Computed values

1. monoclinic Ag6CsRbS3Te [#8]: MACE-MPA-0 (machine-learned potential) enthalpy of formation -0.43 eV/atom
2. orthorhombic Bi3C2SbY8 [#38]: r2SCAN meta-GGA volume per atom 26.5 Å³/atom
3. tetragonal Bi4Ca10O3 [#139], N_O defect (6-fold site), site fraction 1/6: r2SCAN meta-GGA (remark: doubtful) ΔE_sub 2.25 eV
4. monoclinic SZn [#8]: PBE0 calculated band gap 4.01 eV; vs measured: SZn (β (cubic)): band gap 3.6 eV (direct)
5. Rh3Sn4, (100) film, about 12 Å thick, with Co for the outermost Rh: WC magnetization M 0.12 μB per atom
6. triclinic BaPtS6 [#2]: DFT (PBEsol) volume per atom 28.5 Å³/atom
7. Hf6Fe5Co [Immm]: r2SCAN meta-GGA mean density of states in a window of roughly ±0.4 eV centred on EF 0.463 states/eV per atom, spin polarization ratio near the Fermi energy 37.68 %, maximum atom-resolved spin moment 1.226 μ_B
8. Cd5OS4 [I-4m2], (100) surface, 4.1 Å film: r2SCAN+D3(BJ) (remark: doubtful: the cells may differ in a second way, such as a distortion that only some of them made, so their differences needn't come from the stated change) E_vac − E_VBM 5.93 eV
9. orthorhombic MgScZn3(001) surface [#63], d_slab = 8.7 Å: OFR2 WF 4.18 eV
10. tetragonal LaMg8Zn4 [#139], neutral V_Mg defect (12-fold site), 52 atoms/cell: r2SCAN meta-GGA average outward displacement of the defect's nearest neighbors -0.045 Å, largest displacement of a host atom 0.133 Å
11. tetragonal Ag15InSn4 [#123], neutral V_Sn defect (site 1 of 2), 40-site supercell, all Δμ = 0 relative to the elemental phases: r2SCAN meta-GGA energy of formation 0.48 eV
12. trigonal Al2B6N5P3 [#156], Se_P defect (site 1 of 3), dopant: Se, 8.33%: HSE12 calculated max. energy gap near EF 1.134 eV, calculated gap between the highest occupied and lowest unoccupied levels 0.000 eV
13. orthorhombic Co3Fe4NiPt4 [#44]: MACE-MPA-0 (machine-learned potential) compression modulus 211 GPa
14. Ti2AlO5 [Cmcm], (001) surface, 9.7 Å film: HSE06 hybrid DFT (remark: doubtful) electron affinity (EA) 2.85 eV
15. tetragonal CoCu [#129]: DFT (PBEsol) magnetization M 0.81 μB per atom
16. orthorhombic AgAl12Cu3 [#69], Au_Cu defect (next to 4 Ag and 8 Al), site fraction 1/6: DFT-LDA (remark: doubtful: it includes the strain energy of another functional's geometry) ΔE_sub -0.39 eV
17. α′-Ag3In [Pm-3m], Ni substituting for Ag, 8.33% Ni: PBEsol+DMFT largest paramagnetic-state d-shell local moment at long times 0.138 μ_B, largest equal-time local magnetic moment of any d shell 0.969 μ_B
18. triclinic As2AuF12 [#2]: r2SCAN+D3(BJ) mean density of states in a window of roughly ±0.4 eV centred on EF 0.180 states/eV per atom
19. YPd4Zn8 [C2/m], neutral Zn vacancy (site 2 of 4), 26-atom cell: r2SCAN meta-GGA average outward displacement of the defect's nearest neighbors -0.027 Å, largest displacement of a host atom 0.406 Å
20. tetragonal PdRuZr2 [#123]: HSE06 hybrid DFT calculated band gap 0.00 eV
21. tetragonal CuTaZn2(110) surface [#123], d_slab = 3.9 Å: HSE06 hybrid DFT (remark: doubtful: it includes the strain energy of another functional's geometry) surface energy γ 1.65 J/m2
22. orthorhombic NbTa11(010) surface [#65], d_slab = 13.9 Å: r2SCAN+SOC (remark: doubtful: it includes the strain energy of another functional's geometry) surface energy γ 2.62 J/m2
23. KLi2LuSb2 [P-3m1], Ti substituting for Lu, 1 in 4: DFT (PBEsol) total spin magnetic moment of the cell 1 μ_B, maximum atom-resolved spin moment 1.086 μ_B
24. monoclinic PdPtTe4 [#12]: MACE-MPA-0 (machine-learned potential) (remark: without LO-TO splitting) highest optical phonon frequency at Γ 160 1/cm